[DFT-LDA] lithium aluminum oxide (LiAlO2) [I4_1/amd, No. 141] (remark: doubtful: it includes the strain energy of another functional's geometry): E_form = -3.01 eV atom⁻¹ [observed: LiAlO2 (phase not stated): formation enthalpy -1190 kJ/mol (298 K)]
[vdW-DF2] CoMnNi2 [P4/mmm, No. 123]: density of electronic states g(E) within roughly 0.4 eV on either side of the Fermi level = 1.314 states/eV per atom, spin polarization near the Fermi level = 24.18 %, highest spin moment of any atom = 2.514 Bohr magnetons
[RS-DDH] AuInO4Ra2 [P4/mmm, No. 123], Mg on the Au site, 1 in 4 (remark: doubtful: the moment doesn't fit the electron count, so bands are partly filled on this k-mesh): calculated largest spacing between adjacent energy levels near the Fermi level = 1.615 eV, calculated gap between the highest occupied and lowest unoccupied levels = 0.000 eV, net spin magnetic moment per cell = 0.750 Bohr magnetons, highest spin moment of any atom = 0.043 Bohr magnetons
[HISS] copper molybdate (CuMoO4) [Cmcm, No. 63]: calculated gap between the highest occupied and lowest unoccupied levels = 4.432 eV, highest spin moment of any atom = 0.817 Bohr magnetons